* BaFe2C2 in I4/mmm: r2SCAN meta-GGA density of electronic states g(E) within roughly 0.2 eV on either side of the Fermi level 0.639 states/eV per atom
* Ru2W3CN4 in P3m1: r2SCAN meta-GGA density of electronic states g(E) within roughly 0.2 eV on either side of the Fermi level 0.351 states/eV per atom, spin polarisation near the Fermi level -15.22 %, max. atomic spin moment m_s 1.121 μ_B
* CuInGa4S8 in P-42m: DFT (PBEsol) (remark: without LO-TO splitting) top zone-centre optical mode 377 cm-1
* iron orthotantalate in I-4m2, no. 119, -3.6% (001) biaxial strain: HSE06 hybrid DFT maximum phonon frequency at Γ (simulation cell) 1033 cm-1, E_strained − E_unstrained 32.67 meV/atom, mean in-plane stress σ_∥ (positive = tensile) -11.54 GPa
* HfTi2Pt4Sb4 in I-42m, no. 121: PET-MAD-S 1.6 (machine-learned potential) (remark: without LO-TO splitting) top zone-centre optical mode 227 cm-1
* MgAg2SnSe3Te in Cm, no. 8: mTASK computed energy gap 0.99 eV
* Pb3Sn3Se2Te4 in C2/m: mBEEF (remark: doubtful: it includes the strain energy of another functional's geometry) formation energy per atom -0.34 eV atom⁻¹
* ScPOTeSe2 in P1, no. 1: SevenNet-l3i5 (machine-learned potential) min. optical phonon freq. at Γ (imag. as negative) 42.94 cm-1
* Ti3S2Te4 in P3m1: r2SCAN+rVV10 lattice parameter a 3.643 Å, c 19.43 Å, volumetric mass density 5.340 g/cm³, average nearest-neighbor distance 2.611 Å, distance from titanium to the closest atom in its first coordination shell 2.417 Å, largest Ti–ligand distance in the first coordination shell 2.745 Å
* W2IrPt in I4/mmm, no. 139: PET-OMat-S (machine-learned potential) (remark: without LO-TO splitting) top zone-centre optical mode 187 cm-1
* BaPdInSi2 in I4mm, no. 107: r2SCAN+SOC formation energy per atom -0.47 eV atom⁻¹
* HfPtS2Se2 in C2/m, no. 12: rVV10 cell volume per atom 22.6 Å^3/atom
* Rh2Cd3AuZn6 in I4mm, no. 107: DFT (PBEsol) (remark: doubtful: the cell and its end members may not have kept one structure) energy relative to the composition-weighted average of RhAu2Zn3 and RhCd2Zn3 in their P4/mmm forms -9.945 meV/atom
* LaGaSe2 in P21, no. 4: optB88-vdW cell volume per atom 26.0 Å^3/atom
* NbMo3Se7Te in P3m1, no. 156, at p = 4.5 GPa: HSE06+D3(BJ) density of electronic states g(E) within roughly 0.4 eV on either side of the Fermi level 0.190 states/eV per atom
* MgCd2HgSe4 in I-42m, no. 121: DD-RSH-CAM computed energy gap 1.95 eV